Computed values

| Crystal | Functional | Remark | Diffusion barrier of the Ru_CuV_Cu pair [eV] |
|---|---|---|---|
| Ru diffusion in bulk Cu | rev-vdW-DF2 | the same calculation in r2SCAN missed its lab check | 1.25 |